Simulation summary

HSE06 ΔSCF on r2SCAN+rVV10 geometries gives a surface In atom (bonded to 5 O; 1.5 Å below the adsorbate-free surface's top heavy atom) beside the adsorbed product of the step O-H* + GaEt3 → O-GaEt2* + C2H6 on hydroxyl-terminated bixbyite In2O3(111) with 3.4 bridging OH groups per square nanometer (coverage 0.56 × 10¹⁴ cm⁻²) (remark: its lab check passed, but had no case like this; its calibration, in a metal, may not carry over; the product may have lower forms) a binding energy Eb of the indium 3d5/2 level with respect to the vacuum level of the surface without adsorbates (calibrated to one measured line) of 448.80 eV.